r²SCAN+D3(BJ) run on 1T-titanium ditelluride [P-3m1, no. 164], nanosheet, 2-layer finished: mean NN distance = 2.764 Å, separation of the outermost nuclei along the surface normal = 10.10 Å, mean interlayer spacing ⟨d⟩ = 6.671 Å
r2SCAN run on Hf5Bi4 [I4/m, no. 87], (001)-oriented surface, thickness t = 5.7 Å finished: mean NN distance = 2.879 Å, z_max − z_min of the slab's atomic positions = 4.581 Å, minimum atomic pair distance r_min = 2.857 Å
r2SCAN run on Ag2ZnSiO4 [I-4, no. 82], (100)-oriented surface, thickness t = 12.4 Å finished: mean NN distance = 1.829 Å, z_max − z_min of the slab's atomic positions = 11.57 Å, minimum atomic pair distance r_min = 1.613 Å
PBEsol run on NaCl-type neptunium arsenide, (001)-oriented surface, thickness t = 8.6 Å finished: mean NN distance = 2.814 Å, z_max − z_min of the slab's atomic positions = 5.926 Å, minimum atomic pair distance r_min = 2.765 Å
HSE06 run on Rb2NaIrCl6 [P-3m1, no. 164], (11-20)-oriented surface, thickness t = 10.5 Å finished: mean NN distance = 2.575 Å, z_max − z_min of the slab's atomic positions = 10.32 Å, minimum atomic pair distance r_min = 2.348 Å
HSE06 run on Ba2AuO2I [R-3m, no. 166], (11-20)-oriented surface, thickness t = 4.3 Å finished: mean NN distance = 2.378 Å, z_max − z_min of the slab's atomic positions = 2.871 Å, minimum atomic pair distance r_min = 1.986 Å
PBEsol run on Pb8Te, slab cut parallel to the (001) plane, t ≈ 10 Å, outermost Pb atoms replaced with Ge finished: mean NN distance = 2.844 Å, separation of the outermost nuclei along the surface normal = 9.023 Å, dNN between a substituted site and the rest of the film = 2.777 Å
r²SCAN+D3(BJ) run on vanadium diselenide (VSe2) [P63/mmc, no. 194], nanosheet, 1 layer thick finished: mean NN distance = 2.492 Å, separation of the outermost nuclei along the surface normal = 3.079 Å, a-axis length = 3.394 Å